First-principles data

1. HfNbONS2 (R3m): r2SCAN+rVV10 formation energy -1.92 eV/atom
2. Ti5Ge3 (P6_3/mcm): phonons alone in r2SCAN, at 300 K conduction-electron mean free path at 300 K calculated with r2SCAN plus any correction for spin-orbit interaction 4.4 nm, resistivity due to electron-phonon scattering at 300 K 56.16 uOhm cm [measured: resistivity 163.9 μΩ cm (298 K)]
3. SrNiGa6 (P4/mmm): r2SCAN formation energy -0.42 eV/atom
4. La4Sn3 (I-43d): HSE06 calculated E_gap 0.00 eV
5. CrHfSbO6 (P-31c), temperature: 300: HSE06 (remark: without scattering by spins) phonon thermal conductivity in the direction of highest conductivity at 300 K from HSE06 Boltzmann transport calculations 20.10 W/m·K, HSE06-BTE average κ_lat at 300 K with no isotope scattering 20.21 W/m·K, a-axis lattice thermal conductivity at 300 K (BTE, HSE06) 20.10 W/m·K, HSE06-BTE κl ∥ b at 300 K 20.10 W/m·K, BTE-predicted c-direction phonon thermal conductivity κph at 300 K in HSE06 19.95 W/m·K
6. Rb2WO2F4 (P-1): r2SCAN shear elastic modulus 15 GPa, tensile modulus 38 GPa
7. Ca3Al2O6 (I4/mmm): the Bethe-Salpeter equation for an X-ray absorption spectrum (on r2SCAN's bands) (remark: at one of O's 2 sites) BSE absorption cross-section at the first O K-edge peak 0.87 Mb
8. (0 0 1)-oriented Mg2Nb2Ag5In surface (P4mm): PBEsol γ_surf 1.05 J m-2
9. CaGa6As6 (R-3m): r2SCAN formation energy -0.54 eV/atom
10. CdBeS2 (I-42d): HSE06 calculated E_gap 3.56 eV
11. C54 titanium digermanide (Fddd): r2SCAN width of the energy window where the principal components of Re ε differ in sign 0.00 eV, metric chroma (C*) 3, CIELAB lightness 77, a* value 0.00, colour coordinate b* -3, lowest of the three principal plasma energies 4.89 eV
12. PtZnSn (F-43m): r2SCAN magnetic moment 0.00 μB/atom
13. rutile-type zirconia: r2SCAN+rVV10 magnetic moment 0.00 μB/atom
14. ilmenite-type NiMnO3, temperature: 300: r2SCAN+U (remark: without scattering by spins) lattice thermal conductivity along the most conductive direction at 300 K (BTE, r2SCAN+U) 25.88 W/m·K, directionally averaged isotopically pure lattice thermal conductivity κ_lat at 300 K from the Boltzmann transport equation with r²SCAN+U 25.38 W/m·K, lattice thermal conductivity along the a axis at 300 K from the Boltzmann transport equation with r2SCAN+U 25.88 W/m·K, r2SCAN+U phonon thermal conductivity in the b direction at 300 K from the Boltzmann transport equation 25.88 W/m·K, c-axis lattice thermal conductivity at 300 K from the Boltzmann transport equation with r2SCAN+U 23.06 W/m·K
15. YbPd2Pb (Fm-3m): r2SCAN ρ 12.42 g/cc, ΔE vs. competing phases 0 meV per atom, cohesive energy (E_coh) 3.92 eV/atom, total density of states (TDOS) at EF 1.48 per eV per atom
16. Al2CrMoO6 (P-3m1): r2SCAN+U bulk modulus 223 GPa
17. KAl3SnP4 (P3m1): r2SCAN+rVV10 formation energy -0.61 eV/atom
18. ScHfTiB6 (P-6m2), spin-orbit: if heavy: the bands' velocities (r2SCAN, with PBEsol's spin-orbit correction) Drude plasma frequency from r2SCAN, SOC-corrected where applicable 5.15 eV
19. LaB3O6 (lanthanum metaborate) (Cc): HSE06 calculated smallest direct gap 7.43 eV, ρ 5.12 g/cc, ΔE vs. competing phases 79 meV per atom [measured: LaB3O6 (monoclinic, C2/c): density 4.18 g/cm³ (single crystal)]
20. stannite Cu2ZnSiTe4 (I-42m), (102) surface: r2SCAN γ_surf 0.40 J m-2
21. CaHg3Ti4O12 (R3): r2SCANh magnetic moment 0.00 μB/atom
22. (0001)-oriented NaSn4As3 surface (R-3m): r2SCAN (remark: perhaps lowered by a distortion) γ_surf 0.33 J m-2
23. zircon-type hafnium silicate: r2SCAN calculated E_gap 6.00 eV [measured: HfSiO4 (amorphous): band gap 6.0 eV]
24. ZnIn2SnP4 (P-42m): r2SCAN formation energy -0.32 eV/atom
25. Ag2Ru3Te7 (Pmn2_1): r2SCAN atomic volume 23.4 Å^3/atom
26. KFeS2 (potassium dithioferrate) (C2/c): r2SCAN magnetic moment 0.00 μB/atom
27. Rb2PrInCl6 (P2_1/c): r2SCAN+rVV10 ρ 3.18 g/cc, ΔE vs. competing phases 72 meV per atom
28. Hf2Ti2Al3 (P6/mmm): r2SCAN, quasi-harmonic to first order r²SCAN orientation-averaged coefficient of linear thermal expansion at 300 K 7.9 ppm/°C, average linear thermal expansion coefficient from 300 to 1000 K calculated with r2SCAN 8.5 ppm/°C, Grüneisen γ (300 K, r²SCAN) 1.34, αV BT (300 K, r²SCAN) 2.89 MPa/K
29. Lu4HfGe2O12 (Pmmn): HSE06 atomic volume 11.7 Å^3/atom
30. Na2CdGeO4 (Pmn2_1): HSE06 atomic volume 14.5 Å^3/atom
31. HfW2O8 (hafnium tungstate) (C2/c): HSE06 calculated smallest direct gap 4.86 eV
32. (1 0 0)-oriented V2SiO4 surface (Fd-3m): r2SCAN+U ionisation energy 4.49 eV